DFT results

| compound | case | method | remark | result |
|---|---|---|---|---|
| clean Ag(111) | ordered monolayer of the sulfonic acid C8H18O3S (R-SO3H → RSO3* + ½ H2, R = octyl), 4.63 × 10¹⁴ molecules/cm², 1 per cell | rev-vdW-DF2 | this kind of calculation missed its lab check | monolayer thickness (top atom of the uncoated surface to top atom of the molecules, excluding H) 11.2 Å |
| initially bare CoSi2(111), ending in a Si-Co-Si trilayer, after adsorbing 16.4 O per nm² | reaction O(g) → O(surface), 1.10 nm² cell | RPBE//r2SCAN+rVV10 | not checked against measurements; a rebuilt layer, which a real surface needn't reach; the slab may be too thin | coverage-averaged reaction energy, 0 → this coverage -6.47 eV |
| amorphous InGaZnO4 with 6.9 OH groups/nm² | C atom (in C2H5Ga; bonded to 3 H and C) of the adsorbed product of the step O-H* + O-GaEt2* → (O)2GaEt* + C2H6 (earlier: GaEt3 binds at O-H and loses Et as C2H6), coverage = 0.86/nm2 | PBEsol ΔSCF on r2SCAN+rVV10 geometries | not checked against measurements; one small patch, and a learned potential made the glass; the surface is metastable, as it has a lower form; the product may have lower forms | BE(C 1s) − BE(C 1s of C bonded to 3 H and C in gaseous GaEt3) -1.03 eV |
| Al2O3 on As-terminated GaAs(001) | As atom (bonded to 1 As at 2.48 Å, 2 Ga at 2.49 to 2.57 Å and 1 Al at 2.72 Å; 2.5 Å from the defect's centre; 0.9 Å into the GaAs from the interface) at an As dangling bond (backed by two Ga and one Al) (charge +1; 1.0 Å into the GaAs from the interface) in a stack | PBEsol ΔSCF on HSE06 geometries | atoms' shifts narrowly missed their lab check; one small model of the interface | ΔBE(As 3d) vs. the interior average of defect-free GaAs 0.43 eV; As 3d binding energy shift due to initial-state effects, relative to the line averaged over the GaAs interior before the defect is introduced 0.47 eV; core-hole relaxation part of the As 3d chemical shift with respect to the mean line inside the defect-free GaAs -0.04 eV |